Computed values

PbCd3Se2S2 in C2, +3% shear strain between [001] and [010]
functional: PBEsol
energy relative to the unstrained cell: 0.873 meV/atom
shear stress: 0.333 GPa

Na3AuO in Pm-3m, +3% biaxial strain in the (001) plane
functional: PBEsol on HSE06 bands+SOC
remark: doubtful
electron mobility at 300 K (mean over directions): 117.0 cm²/(V s)
electron mobility at 300 K (in the strained plane, on average): 125.4 cm²/(V s)
electron mobility at 300 K (normal to the strained plane): 100.0 cm²/(V s)

TiCuZnGa in Pmmm, on the lattice of TiAuZnGa
functional: r2SCAN
mean distance to the nearest neighbour: 2.759 Å
mean distance from the Cu site to its 12 nearest neighbours: 2.808 Å

MgPb3S4 in P3m1
functional: EV93
hole mass (harmonic mean over directions): 0.980 m_e

Lu3ScS4F4 in I4mm
functional: MVS
electron effective mass: 0.46 electron masses

Ti5Ir in Cmmm
functional: PET-OMat-S (machine-learned potential)
lowest optical phonon at the zone centre (negative if imaginary): 61.46 cm⁻¹

ZrSSe in P-3m1
functional: rVV10
remark: without LO-TO splitting
highest zone-center phonon: 312 cm⁻¹

Sc2S in P4/nmm, +0.75% biaxial strain in the (100) plane
functional: HSE06
density of states within about 0.2 eV of the Fermi level: 0.544 states/eV per atom
energy relative to the unstrained cell: 0.864 meV/atom
mean in-plane stress, positive in tension: 0.964 GPa

Mg2NbPd3 in P4/mmm
functional: BEEF-vdW
formation energy: -0.54 eV per atom

BaSrH3I in C2/m, on the lattice of BaSrH3Br
functional: r2SCAN
remark: without LO-TO splitting
highest zone-center phonon: 1023 cm⁻¹

Ag8Al in I4/mmm, -1.5% biaxial strain in the (110) plane
functional: HSE06
volume: 17.2 Å³ per atom

Zn2SeTe in P3m1
functional: PBEsol
remark: without LO-TO splitting
highest zone-center phonon: 225 cm⁻¹

CaSnF6 in P312
functional: r2SCAN
volume: 15.2 Å³ per atom

NbCd2Ag in P4/mmm
functional: PET-OMAD-S (machine-learned potential)
volume: 18.0 Å³ per atom

In3Sn2 in P-3m1
functional: HSE06
volume: 29.1 Å³ per atom

PbPtS3Te in P3m1
functional: rVV10
calculated band gap: 0.00 eV

α-YC2, +2% uniaxial strain along [110]
functional: N12
density of states within about 0.2 eV of the Fermi level: 0.258 states/eV per atom
mean Fermi velocity: 9.180 10⁵ m/s
energy relative to the unstrained cell: 3.414 meV/atom
uniaxial stress, positive in tension: 3.862 GPa

ZrAuAl in P-6m2
functional: rev-vdW-DF2
density of states within about 0.4 eV of the Fermi level: 0.584 states/eV per atom

IrNi5 in Cmmm, -2.25% biaxial strain in the (010) plane
functional: r2SCAN
density of states within about 0.2 eV of the Fermi level: 1.111 states/eV per atom
spin polarisation near the Fermi level: -67.64 %
largest spin moment on one atom: 0.844 μB
energy relative to the unstrained cell: 11.12 meV/atom
mean in-plane stress, positive in tension: -7.592 GPa

CsSiSe3 in P-1
functional: HSE06
lattice constant a: 7.013 Å
lattice constant b: 7.335 Å
lattice constant c: 8.014 Å
density: 3.801 g/cm³
mean distance to the nearest neighbour: 2.537 Å

ScIrGa5 in P4/mmm
functional: HSE06
volume: 17.1 Å³ per atom

ZrGaAl in Pmma
functional: HISS
density of states within about 0.2 eV of the Fermi level: 0.229 states/eV per atom

NiCu3Al2 in Cmmm
functional: r2SCAN+rVV10
volume: 12.0 Å³ per atom

CoNi5 in Cmmm
functional: EAM (force field)
remark: without LO-TO splitting
highest zone-center phonon: 319 cm⁻¹